Relaxed structures from a DFT study of N on O's site next to a vacancy of Sc in Sc2O3 (Ia-3)

They can include metastable forms, forms that only their symmetry keeps from distorting, and reference structures, such as a clean host or a free molecule. Many lattices were held, and may come from another functional. Learned potentials proposed many of the starting structures, and made any amorphous part.

A supercell with the defect (1 N, 47 O and 31 Sc atoms, charge -3, net moment 1 μB), relaxed in r2SCAN:
79
Lattice="0 9.8337 0 0 0 -9.8337 -9.8337 0 0" pbc="T T T"
O -6.303 1.294 -8.9
O -3.518 3.626 -8.894
O -8.438 6.197 -8.888
O -1.399 8.534 -8.881
O -0.966 1.403 -8.524
O -8.908 3.547 -8.53
O -3.978 6.307 -8.541
O -5.818 8.471 -8.488
O -3.625 0.942 -8.44
O -6.2 3.976 -8.433
O -1.293 5.849 -8.448
O -8.528 8.888 -8.395
Sc -4.92 2.439 -7.737
Sc -9.826 7.392 -7.731
Sc -7.008 0.002 -7.365
Sc -2.099 0.002 -7.374
Sc -7.739 4.908 -7.376
Sc -2.817 4.919 -7.38
Sc -9.827 2.443 -7.015
Sc -4.914 7.394 -7.006
O -8.534 0.943 -6.319
O -1.297 3.978 -6.318
O -6.205 5.855 -6.323
O -3.625 8.897 -6.308
O -5.844 1.382 -6.239
O -3.982 3.529 -6.211
O -8.914 6.275 -6.231
O -0.963 8.442 -6.224
O -1.408 1.304 -5.872
O -8.441 3.626 -5.864
O -3.527 6.206 -5.859
O -6.297 8.539 -5.841
Sc -9.799 0.029 -4.855
Sc -4.953 0.021 -4.874
Sc -2.453 2.817 -4.911
Sc -9.831 4.894 -4.917
Sc -4.931 4.919 -4.913
Sc -7.402 7.021 -4.919
Sc -2.456 7.75 -4.927
Sc -7.391 2.062 -4.838
O -8.605 8.409 -4.2
O -3.483 1.296 -3.972
O -6.321 3.659 -3.985
O -1.412 6.2 -4.006
O -9.012 1.542 -3.737
O -6.118 1.03 -3.604
O -0.979 3.556 -3.62
O -8.534 5.798 -3.557
O -5.855 6.313 -3.627
O -3.983 8.442 -3.626
O -3.64 3.994 -3.537
O -1.331 8.915 -3.548
Sc -9.807 7.405 -2.898
Sc -4.938 2.434 -2.823
Sc -7.018 4.922 -2.458
Sc -2.099 4.915 -2.463
Sc -2.81 9.833 -2.457
Sc -9.787 2.392 -2.099
Sc -4.938 7.398 -2.091
O -1.316 0.935 -1.396
O -8.534 4.006 -1.397
O -3.626 5.841 -1.379
O -3.977 1.394 -1.287
O -5.853 3.517 -1.291
O -0.96 6.287 -1.304
O -6.123 8.794 -1.296
N -8.993 8.256 -1.212
O -1.388 3.622 -0.932
O -6.297 6.16 -0.924
O -3.484 8.541 -0.942
O -8.593 1.414 -0.743
Sc -9.79 0.004 -0.033
Sc -2.447 2.092 0.001
Sc -7.399 2.804 -0.007
Sc -9.823 4.928 -0.021
Sc -4.917 4.905 -0.007
Sc -2.442 7.021 -0.011
Sc -7.342 7.737 -0.022
Sc -4.951 9.819 -0.036

A supercell with the defect (1 N, 47 O and 31 Sc atoms, charge -3, net moment 1 μB), relaxed in HSE06:
79
Lattice="0 9.8337 0 0 0 -9.8337 -9.8337 0 0" pbc="T T T"
O -6.299 1.295 -8.899
O -3.52 3.626 -8.891
O -8.441 6.199 -8.885
O -1.398 8.532 -8.875
O -0.971 1.401 -8.521
O -8.906 3.553 -8.528
O -3.974 6.305 -8.541
O -5.822 8.471 -8.484
O -3.624 0.947 -8.442
O -6.2 3.974 -8.435
O -1.293 5.852 -8.449
O -8.527 8.885 -8.395
Sc -4.92 2.44 -7.737
Sc -9.826 7.391 -7.73
Sc -7.009 0.001 -7.364
Sc -2.101 0.001 -7.373
Sc -7.739 4.909 -7.376
Sc -2.816 4.919 -7.38
Sc -9.826 2.444 -7.015
Sc -4.915 7.392 -7.005
O -8.533 0.945 -6.317
O -1.297 3.976 -6.316
O -6.205 5.857 -6.32
O -3.625 8.893 -6.307
O -5.845 1.379 -6.244
O -3.979 3.532 -6.212
O -8.912 6.27 -6.234
O -0.969 8.444 -6.226
O -1.406 1.305 -5.876
O -8.444 3.625 -5.868
O -3.529 6.206 -5.862
O -6.294 8.538 -5.841
Sc -9.8 0.027 -4.857
Sc -4.949 0.023 -4.879
Sc -2.451 2.817 -4.912
Sc -9.831 4.894 -4.918
Sc -4.93 4.919 -4.913
Sc -7.403 7.021 -4.921
Sc -2.456 7.749 -4.928
Sc -7.391 2.061 -4.837
O -8.619 8.396 -4.211
O -3.478 1.297 -3.97
O -6.319 3.659 -3.982
O -1.412 6.2 -4.005
O -9.009 1.538 -3.735
O -6.108 1.036 -3.615
O -0.981 3.559 -3.621
O -8.534 5.797 -3.561
O -5.857 6.31 -3.626
O -3.98 8.445 -3.627
O -1.333 8.911 -3.551
O -3.639 3.992 -3.542
Sc -9.811 7.402 -2.898
Sc -4.935 2.435 -2.824
Sc -2.807 -0.001 -2.458
Sc -7.019 4.922 -2.458
Sc -2.099 4.914 -2.462
Sc -9.787 2.392 -2.099
Sc -4.936 7.399 -2.091
O -1.318 0.938 -1.392
O -8.533 4.007 -1.394
O -3.627 5.844 -1.377
O -3.974 1.391 -1.288
O -5.854 3.521 -1.292
O -0.965 6.28 -1.304
O -6.111 8.79 -1.284
N -8.994 8.259 -1.211
O -1.388 3.621 -0.935
O -6.294 6.161 -0.927
O -3.478 8.54 -0.946
O -8.606 1.427 -0.732
Sc -9.794 0.007 -0.028
Sc -2.447 2.094 0
Sc -7.4 2.805 -0.005
Sc -9.824 4.928 -0.021
Sc -4.918 4.906 -0.007
Sc -2.441 7.021 -0.012
Sc -7.342 7.738 -0.023
Sc -4.946 9.817 -0.032

A supercell with the defect (1 N, 47 O and 31 Sc atoms, charge -3, net moment 1 μB), relaxed in PBEsol:
79
Lattice="0 9.8337 0 0 0 -9.8337 -9.8337 0 0" pbc="T T T"
Sc -2.446 2.087 -9.833
O -6.3 1.294 -8.902
O -3.519 3.625 -8.893
O -8.441 6.196 -8.883
O -1.4 8.532 -8.875
O -0.969 1.4 -8.523
O -8.908 3.55 -8.531
O -3.976 6.303 -8.541
O -5.818 8.473 -8.485
O -3.625 0.944 -8.444
O -6.201 3.974 -8.437
O -1.293 5.85 -8.45
O -8.527 8.886 -8.396
Sc -4.92 2.438 -7.744
Sc -9.827 7.392 -7.735
Sc -7.002 0.001 -7.364
Sc -2.095 0.002 -7.374
Sc -7.744 4.908 -7.376
Sc -2.823 4.919 -7.38
Sc -9.828 2.442 -7.011
Sc -4.915 7.395 -6.999
O -8.532 0.946 -6.314
O -1.297 3.977 -6.316
O -6.205 5.856 -6.32
O -3.624 8.896 -6.306
O -5.843 1.378 -6.243
O -3.981 3.533 -6.213
O -8.914 6.273 -6.232
O -0.965 8.446 -6.224
O -1.406 1.306 -5.874
O -8.444 3.627 -5.868
O -3.528 6.208 -5.861
O -6.293 8.538 -5.839
Sc -9.801 0.033 -4.855
Sc -4.949 0.025 -4.878
Sc -2.452 2.825 -4.913
Sc -9.832 4.895 -4.918
Sc -4.929 4.921 -4.914
Sc -7.404 7.012 -4.921
Sc -2.455 7.756 -4.928
Sc -7.39 2.062 -4.839
O -8.614 8.403 -4.21
O -3.481 1.299 -3.971
O -6.317 3.661 -3.985
O -1.41 6.201 -4.004
O -9.004 1.54 -3.733
O -6.11 1.038 -3.61
O -0.98 3.557 -3.622
O -8.532 5.796 -3.56
O -5.855 6.311 -3.625
O -3.982 8.447 -3.626
O -3.637 3.996 -3.542
O -1.33 8.916 -3.55
Sc -9.806 7.407 -2.903
Sc -4.932 2.438 -2.83
Sc -2.815 -0.001 -2.457
Sc -7.012 4.922 -2.458
Sc -2.093 4.916 -2.464
Sc -9.787 2.392 -2.091
Sc -4.935 7.396 -2.085
O -1.315 0.935 -1.393
O -8.533 4.005 -1.394
O -3.624 5.842 -1.376
O -3.976 1.39 -1.289
O -5.853 3.521 -1.293
O -0.961 6.286 -1.301
O -6.121 8.789 -1.29
N -8.997 8.247 -1.207
O -1.385 3.621 -0.935
O -6.293 6.16 -0.925
O -3.486 8.539 -0.944
O -8.601 1.417 -0.734
Sc -7.4 2.812 -0.006
Sc -9.823 4.929 -0.021
Sc -4.916 4.904 -0.007
Sc -2.443 7.015 -0.009
Sc -7.346 7.737 -0.021
Sc -9.792 9.83 -0.034
Sc -4.949 9.816 -0.032

A supercell with the defect (1 N, 47 O and 31 Sc atoms, charge -3, net moment 1 μB), relaxed in RPBE:
79
Lattice="0 9.8337 0 0 0 -9.8337 -9.8337 0 0" pbc="T T T"
Sc -2.445 2.092 -9.832
O -6.313 1.292 -8.9
O -3.51 3.63 -8.897
O -8.429 6.196 -8.891
O -1.408 8.538 -8.884
O -0.96 1.41 -8.528
O -8.911 3.537 -8.537
O -3.981 6.315 -8.546
O -5.816 8.463 -8.501
O -3.631 0.939 -8.437
O -6.196 3.979 -8.427
O -1.289 5.846 -8.441
O -8.531 8.895 -8.392
Sc -4.919 2.438 -7.736
Sc -9.825 7.393 -7.734
Sc -7.006 0.001 -7.365
Sc -2.1 0.002 -7.374
Sc -7.738 4.908 -7.376
Sc -2.817 4.919 -7.38
Sc -9.825 2.44 -7.013
Sc -4.914 7.395 -7.008
O -8.536 0.936 -6.322
O -1.292 3.98 -6.325
O -6.2 5.852 -6.33
O -3.629 8.901 -6.313
O -5.841 1.389 -6.228
O -3.985 3.521 -6.208
O -8.917 6.286 -6.226
O -0.956 8.435 -6.219
O -1.414 1.3 -5.867
O -8.43 3.627 -5.861
O -3.519 6.202 -5.857
O -6.306 8.541 -5.84
Sc -4.961 0.018 -4.865
Sc -2.453 2.817 -4.911
Sc -9.83 4.893 -4.916
Sc -4.929 4.919 -4.914
Sc -7.403 7.023 -4.915
Sc -2.455 7.75 -4.928
Sc -9.794 0.027 -4.849
Sc -7.388 2.054 -4.832
O -8.574 8.431 -4.173
O -3.482 1.291 -3.977
O -6.329 3.656 -3.988
O -1.418 6.196 -4.009
O -9.003 1.534 -3.728
O -6.132 1.007 -3.573
O -0.975 3.545 -3.622
O -5.851 6.32 -3.63
O -3.985 8.433 -3.629
O -3.644 3.996 -3.529
O -8.537 5.796 -3.547
O -1.326 8.917 -3.539
Sc -9.801 7.41 -2.894
Sc -4.942 2.43 -2.824
Sc -2.812 -0.001 -2.457
Sc -7.015 4.922 -2.458
Sc -2.099 4.916 -2.464
Sc -9.781 2.388 -2.099
Sc -4.946 7.404 -2.091
O -1.31 0.932 -1.404
O -8.539 4.006 -1.407
O -3.631 5.843 -1.389
O -3.98 1.404 -1.286
O -5.85 3.511 -1.288
O -0.955 6.301 -1.3
O -6.144 8.82 -1.327
N -8.993 8.259 -1.214
O -1.395 3.627 -0.929
O -6.305 6.163 -0.922
O -3.488 8.547 -0.937
O -8.562 1.389 -0.769
Sc -9.784 0.001 -0.042
Sc -7.4 2.802 -0.011
Sc -9.822 4.93 -0.022
Sc -4.916 4.906 -0.007
Sc -2.445 7.023 -0.011
Sc -7.347 7.745 -0.031
Sc -4.963 9.823 -0.046
